Simulation summary

PBEsol on HSE06 geometries run on zinc-blende GaP (F4̄3m), pair made of substitutional silicon on the gallium site and substitutional silicon on the gallium site, defect charge +1, electron spin 1/2, point symmetry close to C_2v finished: net unpaired spin on all gallium atoms combined = 0.29 electrons, net unpaired spin on all phosphorus atoms combined = 0.44 electrons, net unpaired spin on all silicon atoms combined = 0.28 electrons